DFT results

| crystal | symmetry | case | expt. | theory | remark | result |
|---|---|---|---|---|---|---|
| Sc3Y2N5(110) surface | I4/mmm | d_slab = 7.0 Å | - | PBEsol | - | ionization energy 3.24 eV |
| CoRh | P-6m2 | iron-on-cobalt substitution (FeCo), 1-in-18 replacement | - | PBEsol | - | substitution energy E_sub -0.06 eV |
| GaAlIn3As5(010) surface | Cm | d_slab = 8.4 Å | - | r2SCAN+D3(BJ)-ATM | doubtful: it includes the strain energy of another functional's geometry | E_surf 0.73 J m⁻² |
| GaInNSb(11-20) surface | P3m1 | d_slab = 5.8 Å | - | MACE-MPA-0 (machine-learned potential) | - | E_surf 0.35 J m⁻² |
| SnGe3SSe3 | Pm | bismuth-on-selenium substitution (BiSe) (next to 2 Ge and 1 Sn), 1-in-12 replacement | - | rVV10 | - | substitution energy E_sub 1.70 eV |
| HgTiO2Cl2 | - | sheet | - | PBE | doubtful | electron affinity χ 5.75 eV |
| TaSiC2 | P3m1 | arsenic-on-carbon substitution (AsC) (next to 1 Si and 3 Ta), 1-in-16 replacement | - | PBEsol | - | mean density of states in a window of roughly ±0.4 eV centred on EF 0.279 states/eV per atom |
| Ti2SSe3 | P3m1 | - | - | LDA | - | mean density of states in a window of roughly ±0.4 eV centred on EF 0.303 states/eV per atom |
| Cu2NI(100) surface | C2 | d_slab = 9.3 Å | - | PBEsol | doubtful | mean density of states in a window of roughly ±0.2 eV centred on EF 0.360 states/eV per atom |
| Sn2Zn2Se3Te3 | Cm | isolated sheet, 2-layer stack | - | PBEsol+D3(BJ) | doubtful | vacuum work function 4.65 eV |
| Al2Ru(110) surface | I4/mmm | d_slab = 13.4 Å | - | MACE-MPA-0 (machine-learned potential) | - | E_surf 1.42 J m⁻² |
| B1 magnesium oxide(110) surface | - | d_slab = 16.5 Å | bulk MgO (rock-salt, Fm-3m): band gap 7.8 eV (approximate) | PBE+D3(BJ) | - | calculated min. direct gap 2.099 eV |
| SnGe2SiO8 | C2 | - | - | mBJ | - | CBM effective mass 0.78 m_0 |
| dimanganese arsenide(100) surface | P4/nmm | d_slab = 8.9 Å | - | WC | - | vacuum work function 3.79 eV |
| YScV2Si4S4 | I4mm | - | - | PBEsol | - | mean density of states in a window of roughly ±0.4 eV centred on EF 0.446 states/eV per atom; ΔE_mix vs. P4mm ScVSi2S2 and P4mm YVSi2S2 10.90 meV per atom |
| CrTi2N3(010) surface | Immm | d_slab = 8.3 Å | - | PBEsol | - | average nearest-neighbour interatomic distance 2.022 Å; film thickness t from the outermost nuclear positions 6.471 Å; minimum nearest-neighbour distance 1.957 Å |
| PdNi3Pt4Fe4 | P1 | - | - | PBE | - | density 13.24 g/cc; average nearest-neighbour interatomic distance 2.577 Å; a 5.299 Å; lattice parameter b 5.301 Å; lattice constant c 6.962 Å; average nearest-neighbor distance around Ni (CN = 12) 2.665 Å |
| CsPbBr3 | I4/mcm | (100) surface, 4.1 Å film | - | PET-OMAD-S (machine-learned potential) | - | E_surf 0.19 J m⁻² |
| Ni3MgK4F12 | Im-3m | - | - | optB86b-vdW+U | not the ground state | largest local magnetic moment (spin contribution) 1.859 μ_B |
| Ni3S2 | - | (10-11) film, about 8 Å thick, with Cr for the outermost Ni | - | PBEsol | - | net magnetization 0.61 μ_B/atom |
| ScNb | P-6m2 | (11-20) surface, 6.1 Å film | - | PBE | - | mean density of states in a window of roughly ±0.2 eV centred on EF 1.538 states/eV per atom |
| antifluorite lithium telluride(110) surface | Fm-3m | d_slab = 11.5 Å | - | r2SCAN+D3(BJ) | - | calculated Eg 3.09 eV |
| C40 chromium disilicide(0001) surface | - | d_slab = 10.6 Å | - | PBE | doubtful | E_surf 1.90 J m⁻² |
| Li2BaMgAsPO8 | P3 | - | - | MACE-MPA-0 (machine-learned potential) | - | transverse acoustic velocity vT in polycrystalline form 3.537 km/s; Debye characteristic temperature from elastic data 510.1 K |